DFT results

Crystal	System	Functional	Remark	Emission width at 0 K (hole capture at charge -2) [eV]
monoclinic HfO2	(v_O–Si_Hf) defect complex, on the O site with 3 Hf neighbours at a mean 2.08 Å, net spin 1 μB at charge -1 and 0 μB at charge -2	DD-r2SCAN	the host also self-traps holes; such values missed their lab check	0.47